Computed values

PET-MAD (a learned potential) run on Si⁰–Si³⁺–O pathway for silicon migration in model A of the Si(111)–SiO₂ interface (case 69: r_Si–Si = 2.34 Å, θ_Si–O–Si = 148°) strained by +5.0% finished: ΔEf referenced to the same atom in the Si crystal = 1.71 eV, migration barrier = 2.00 eV